DFT results

DFT-r2SCAN gives Ba2Pt8P (Amm2, No. 38) a computed energy band gap of 0.0 eV. DFT-r2SCAN predicts that Ba3Rh4Sn4 (I-43m) (remark: metallic, and in good metals electrons carry most of the heat) has a bulk-to-shear modulus ratio of 2.27, a vl of 3.98 km/s, a S-wave velocity VS of 2.10 km/s, a vm of 2.34 km/s, a ΘD of 237 K and a minimum lattice thermal conductivity κ_min of 0.52 W/(m·K).